Simulation summary

DFT (r2SCAN) run on FeAl6 (space group Cmcm), dilute Sb solute (remark: it replaces Al) finished: E_sol at the solubility limit = 2.23 eV, solute misfit volume = 8.4 Å³ per solute atom
DFT (r2SCAN) run on B20 CoSi (space group P2_13, cubic), dilute solid solution of zinc (remark: it replaces Si) finished: E_sol at the solubility limit = 0.40 eV, solute misfit volume = 3.4 Å³ per solute atom
DFT (r2SCAN) run on YPd2Ge2 (space group I4/mmm, tetragonal), dilute solid solution of phosphorus (remark: it replaces Ge) finished: E_sol at the solubility limit = 0.61 eV, solute misfit volume = -4.5 Å³ per solute atom
DFT (r2SCAN) run on SrIn4 (space group I4/mmm, tetragonal), dilute solid solution of gallium (remark: it replaces In) finished: E_sol at the solubility limit = 0.09 eV, solute misfit volume = -10.7 Å³ per solute atom
DFT (r2SCAN) run on YNiGa2 (space group Cmcm), dilute Ir solute (remark: it replaces Ni) finished: E_sol at the solubility limit = 0.11 eV, solute misfit volume = 5.6 Å³ per solute atom
DFT (r2SCAN) run on Nb4CuSi (space group P4/mcc, tetragonal), dilute solid solution of magnesium (remark: it replaces Nb) finished: E_sol at the solubility limit = 1.30 eV, solute misfit volume = 1.2 Å³ per solute atom
DFT (r2SCAN) run on Al3TiN4 (space group Pm-3m, cubic), dilute B incorporated on the N sublattice finished: E_sol at the solubility limit = 1.59 eV, solute misfit volume = 5.3 Å³ per solute atom
r²SCAN+rVV10 run on zinc-blende HgTe, dilute solid solution of nickel (remark: it replaces Hg) finished: E_sol at the solubility limit = 0.82 eV, solute misfit volume = -27.6 Å³ per solute atom, solute magnetic moment = 1.0 μ_B
DFT (r2SCAN) run on rock-salt TiC (space group Fm-3m, cubic), dilute Mg incorporated on the Ti sublattice finished: E_sol at the solubility limit = 2.72 eV, solute misfit volume = 2.6 Å³ per solute atom
DFT (r2SCAN) run on NbVP (space group Pnma, orthorhombic), dilute solid solution of aluminum (remark: it replaces P) finished: E_sol at the solubility limit = 0.14 eV, solute misfit volume = 4.9 Å³ per solute atom
DFT (r2SCAN) run on NiPtSi2 (space group P21/m), dilute Cr solute (remark: it replaces Ni) finished: E_sol at the solubility limit = 0.29 eV, solute misfit volume = 2.4 Å³ per solute atom, solute magnetic moment = 1.6 μ_B
DFT (r2SCAN) run on La6Pd13Zn4 (space group Im-3m, cubic), dilute solid solution of calcium (remark: it replaces La) finished: E_sol at the solubility limit = 0.03 eV, solute misfit volume = -4.5 Å³ per solute atom
DFT (r2SCAN) run on C40 TaSi2 (space group P6_222, hexagonal), dilute B incorporated on the Si sublattice finished: E_sol at the solubility limit = 1.85 eV, solute misfit volume = -5.6 Å³ per solute atom
DFT (r2SCAN) run on NiCu3 (space group Pm-3m, cubic), dilute solid solution of magnesium (remark: it replaces Cu) finished: E_sol at the solubility limit = 0.20 eV, solute misfit volume = 4.6 Å³ per solute atom
DFT (r2SCAN) run on Mn3Sn2 (space group Pnma, orthorhombic), dilute solid solution of selenium (remark: it replaces Sn) finished: E_sol at the solubility limit = 1.58 eV, solute misfit volume = 1.7 Å³ per solute atom
DFT (r2SCAN) run on hexagonal Ti5Si3, dilute solid solution of hafnium (remark: it replaces Ti) finished: E_sol at the solubility limit = 0.07 eV, solute misfit volume = 4.1 Å³ per solute atom
DFT (r2SCAN) run on C14 NbMn2, dilute solid solution of silicon (remark: it replaces Mn) finished: E_sol at the solubility limit = -0.02 eV, solute misfit volume = -2.8 Å³ per solute atom
DFT (r2SCAN) run on Y3Mg7Ru (space group P63/mmc), dilute Rh solute (remark: it replaces Ru) finished: E_sol at the solubility limit = 0.07 eV, solute misfit volume = 1.0 Å³ per solute atom
DFT (r2SCAN) run on AlB2-type ScB2, dilute solid solution of copper (remark: it replaces Sc) finished: E_sol at the solubility limit = 1.05 eV, solute misfit volume = -4.7 Å³ per solute atom
DFT (r2SCAN) run on tetragonal YC2, dilute solid solution of copper (remark: it replaces C) finished: E_sol at the solubility limit = 1.90 eV, solute misfit volume = 4.7 Å³ per solute atom, strongest impurity–vacancy binding energy (vacancy on a neighbouring site) = 1.06 eV
DFT (r2SCAN) run on Hf5Al3N (space group P6_3/mcm, hexagonal), dilute solid solution of copper (remark: it replaces Al) finished: E_sol at the solubility limit = 0.70 eV, solute misfit volume = -3.9 Å³ per solute atom
DFT (r2SCAN) run on Co2Ge (space group Pnma, orthorhombic), dilute solid solution of sulfur (remark: it replaces Ge) finished: E_sol at the solubility limit = 1.04 eV, solute misfit volume = -0.5 Å³ per solute atom
DFT (r2SCAN) run on tetragonal Cr2B, dilute solid solution of arsenic (remark: it replaces Cr) finished: E_sol at the solubility limit = 2.73 eV, solute misfit volume = 4.5 Å³ per solute atom
DFT (r2SCAN) run on ZrBe2 (space group P6/mmm), dilute Ca solute (remark: it replaces Zr) finished: E_sol at the solubility limit = 1.98 eV, solute misfit volume = 8.0 Å³ per solute atom
DFT (r2SCAN) run on YMoC2 (space group Pnma), dilute La solute (remark: it replaces Y) finished: E_sol at the solubility limit = 1.07 eV, solute misfit volume = 6.0 Å³ per solute atom
DFT (r2SCAN) run on Sc3PtSi3 (space group Pnma), dilute Ga solute (remark: it replaces Si) finished: E_sol at the solubility limit = -0.02 eV, solute misfit volume = 3.1 Å³ per solute atom
DFT (r2SCAN) run on beta1-Cu3Al (space group Fm-3m, cubic), dilute solid solution of silicon (remark: it replaces Al) finished: E_sol at the solubility limit = 0.13 eV, solute misfit volume = -1.5 Å³ per solute atom
DFT (r2SCAN) run on ordered W0.5Mo0.5 (space group Fd-3m, cubic), dilute solid solution of manganese (remark: it replaces Mo) finished: E_sol at the solubility limit = 0.41 eV, solute misfit volume = -1.9 Å³ per solute atom, solute magnetic moment = 3.3 μ_B
DFT (r2SCAN) run on FeSi2 (space group P4/mmm), dilute Ga solute (remark: it replaces Si) finished: E_sol at the solubility limit = 0.03 eV, solute misfit volume = 2.6 Å³ per solute atom
DFT (r2SCAN) run on theta-TaN (space group P-6m2, hexagonal), dilute Sr incorporated on the Ta sublattice finished: E_sol at the solubility limit = 5.44 eV, solute misfit volume = 8.6 Å³ per solute atom
DFT (r2SCAN) run on rock-salt YAs (space group Fm-3m), dilute Mn solute (remark: it replaces Y) finished: E_sol at the solubility limit = 1.29 eV, solute misfit volume = -7.1 Å³ per solute atom, solute magnetic moment = 4.4 μ_B
DFT (r2SCAN) run on L10 NiPt (space group P4/mmm, tetragonal), dilute solid solution of strontium (remark: it replaces Ni) finished: E_sol at the solubility limit = 3.96 eV, solute misfit volume = 17.9 Å³ per solute atom